Calculated properties

Q: What does rev-vdW-DF2 give for an ordered monolayer of the carboxylic acid C19H38O2 (R-COOH → RCOO* + ½ H2, R = octadecyl) on clean Au(111) (4.58 molecules per nm², 1 per cell) (remark: without the herringbone reconstruction)?
A: The number of gauche defects in the chains is 0 per cell, the mean molecule–substrate bond count is 2 per molecule and the mean bonding distance between oxygen in the molecule and gold in the surface is 2.23 Å.